Simulation summary

Calculations on ScAgAuIn (space group #216) with DFT-r2SCAN yield an electronic density of states N(E_F) with SO coupling of 0.40 per eV per atom.

With DFT-r2SCAN, we obtain for MgZrSb (space group #129) an electronic density of states N(E_F) with SO coupling of 0.24 per eV per atom.

With DFT-r2SCAN, we obtain for LuTl3 (space group #221) an electronic density of states N(E_F) with SO coupling of 0.55 per eV per atom.

Calculations on AcMgZn2In (space group I-4m2) with DFT-r2SCAN yield an electronic density of states N(E_F) with SO coupling of 0.48 per eV per atom.